First-principles data

Crystal & Symmetry & System & Theory & Remark & Result \\
\hline
A15 Nb₃Au & - & +3% biaxial (111) strain at constant perpendicular cell length & PET-OMat-S (machine-learned potential) & - & energy relative to the unstrained cell 32.06 meV/atom; mean in-plane stress, positive in tension 9.019 GPa \\
LiO₂Cl & Cmcm & at a pressure of 1 GPa & BEEF-vdW & - & lowest optical phonon at the zone centre (negative if imaginary) 57.54 cm⁻¹ \\
Pb₃HgSTe₃ & R3m & - & PBEsol & doubtful: the gap is so narrow that the bands may be crossed or inverted & calculated smallest direct gap 0.538 eV \\
Sr₃Sc₄O₉ & R3 & - & PBEsol & without LO-TO splitting & highest zone-center phonon frequency 720 cm-1 \\
Ba3La & Pmm2 & - & LDA & - & formation energy 0.15 eV/atom \\
aluminium phosphide (AlP) & P4₂/mnm & (100)-plane biaxial strain: +3% & SG4 & without LO-TO splitting & highest zone-center phonon frequency 440 cm-1 \\
CuSiP₂ & P-4m2 & - & PBEsol & without LO-TO splitting & highest zone-center phonon frequency 512 cm-1 \\
Sc4MgAg & P4/mmm & - & PBEsol & - & volume 22.2 Å³/atom \\
Sc₂TiNb₃Mo₃Ga₃ & Cmm2 & - & PBEsol & doubtful: it relaxed to a cell whose proportions differ from the given one's by over 8% & volume 16.6 Å³/atom \\
BaAuGaSn₂ & I4mm & - & optB86b-vdW & - & calculated band gap 0.00 eV \\
Pt2B & P63/mmc & +1.12% shear strain between [0001] and [11-20] & r2SCAN & without LO-TO splitting & highest zone-center phonon frequency 517 cm-1 \\
Mg₂Y₆Ga₃Si & I4mm & - & r2SCAN & without LO-TO splitting & highest zone-center phonon frequency 239 cm-1 \\
LaYAgAl & P4mm & - & PBEsol & - & bulk modulus 62 GPa \\
AuBiOSe & P4/nmm & - & HSE06+D3(BJ) & - & mean electron effective mass 0.22 m_e \\
ordered LiMgAs₀.₅P₀.₅ & P-4m2 & 1/1 superlattice & MN12-L & - & hole mass (harmonic mean over directions) 0.446 m_e \\
BaPdAlSi₂ & I4mm & - & LDA & - & volume 19.8 Å³/atom \\